First-principles data

When a pair made of Ge on the Al site and the O vacancy in α-Al2O3 (charge -2, spin 1/2, about C1 symmetry, nucleus: Al with 5 O at 1.84 to 2.03 Å, 2.68 Å from the atom with the most spin) is calculated with HSE06 (remark: the isotropic part lacks core polarization), the ²⁷Al principal hyperfine constant Aii (smallest in magnitude) is 63.9 MHz, the intermediate-magnitude principal value of the ²⁷Al hyperfine tensor is 64.0 MHz and the largest-magnitude principal value of the ²⁷Al hyperfine tensor is 80.6 MHz. We ran HSE06 on P on the N site in AlN (charge +1, spin 1/2, about C3v symmetry, nucleus: Al with 3 N at 1.85 Å and 1 P at 2.42 Å, 2.42 Å from the atom with the most spin) (remark: the isotropic part lacks core polarization) and found that its ²⁷Al principal hyperfine constant Aii (smallest in magnitude) is -17.9 MHz, its intermediate-magnitude principal value of the ²⁷Al hyperfine tensor is -46.0 MHz and its largest-magnitude principal value of the ²⁷Al hyperfine tensor is -46.0 MHz.